* CoCdLiF6 (space group P-31c), opposite spins on successive (0001) layers: GGA-PBE largest local spin magnetic moment μ_spin 2.983 μB, energy relative to the ferromagnetically initialized state -1.10 meV per Co atom
* BiKO3 (space group R-3c): PBE+D3(BJ) (remark: without LO-TO splitting) highest phonon wavenumber at q = 0 (without LO–TO splitting) 587 cm^-1
* LiAsO2 (space group R-3m): GGA-PBE lowest ω_opt(Γ) (< 0 if imaginary) -228.9 cm^-1
* CaHgF4 (space group Cmmm): PBE+D3(BJ) ΔEf -2.65 eV per atom
* SiSeBr2 (space group C2/m), on the lattice of SiTeBr2: LDA calculated Eg 0.00 eV
* LuYLa2O6 (space group P3m1): WC volume 14.5 Å³ per atom
* Pt2Ti2SiGe (space group P-4m2), biaxial ε∥ = -1.6%, (001) plane: GGA-PBE volume 17.3 Å³ per atom
* Mg2SiO4 (space group P-3m1): TPSS calculated Eg 4.94 eV; vs measured: Mg2SiO4 (forsterite, Pnma): optical gap 7.5 eV (single crystal, onset of absorption, possibly excitonic, band gap may be higher, optical transmission)
* PbCdO2, two-dimensional (2D) nanosheet: rev-vdW-DF2 conduction-band effective mass 0.76 m_0
* GaFe3P (space group Pm-3m): GGA-PBEsol density 6.461 g/cm3, mean nearest-neighbor separation 2.220 Å, a-axis length 4.100 Å, mean bond length between the P site and its 6 nearest neighbours 2.050 Å
* ZrCl3 (space group P63/mcm), biaxial ε∥ = +1%, (11-20) plane: PBE+D3(BJ) (remark: doubtful) density of states N(E) averaged over approximately EF ± 0.2 eV 0.395 states/eV per atom
* VPbS2 (space group P63/mmc): GGA-PBEsol volume 19.5 Å³ per atom
* rock-salt HfN: SCAN density of states N(E) averaged over approximately EF ± 0.2 eV 0.291 states/eV per atom, ⟨vF⟩ 11.32 10⁵ m/s
* Cr2BiTlO6 (space group Pmm2), keeping the TlBiMo2O6 lattice: HSE06 largest local spin magnetic moment μ_spin 2.639 μB
* TaInO4 (space group I41/amd): GGA-PBEsol density 8.174 g/cm3, mean nearest-neighbor separation 2.004 Å, a-axis length 6.462 Å, length of lattice vector c 7.001 Å, mean bond length between the In site and its 4 nearest neighbours 2.002 Å
* Li2Na2Se3S (space group P3m1): GGA-PBE a-axis length 4.432 Å, length of lattice vector c 10.45 Å, density 3.072 g/cm3, mean nearest-neighbor separation 2.635 Å
* NbTi3O8 (space group Pmm2), +1.2% biaxial strain in the (010) plane: MACE-MPA-0 (machine-learned potential) volume 18.3 Å³ per atom
* SnCdSSe, sheet, +1.6% biaxial strain in its plane: GGA-PBEsol electron affinity (EA) 3.76 eV
* CoPt5Si2Ge (space group Pm): GGA-PBEsol total magnetic moment per atom 0.06 Bohr magnetons per atom
* 15R-SiC (space group R3m), biaxial ε∥ = -1.2%, (0001) plane: Vashishta (force field) energy relative to the unstrained structure 4.348 meV per atom, mean biaxial stress (tension positive) -5.772 GPa
* SnPbY6 (space group P4/mmm): GGA-PBEsol (remark: doubtful: it includes the strain energy of another functional's geometry) ΔEf -0.39 eV per atom
* SnNiO2Cl2, two-dimensional (2D) nanosheet, uniaxial Δa/a0 = +0.75%, with a the shortest lattice vector: rSCAN largest local spin magnetic moment μ_spin 1.608 μB
* Zn3CdS3Se (space group R3m), biaxial ε∥ = +2%, (0001) plane: SevenNet-0 (machine-learned potential) volume 23.0 Å³ per atom
* In4Co4La3 (space group C2/m): GGA-PBE largest local spin magnetic moment μ_spin 1.150 μB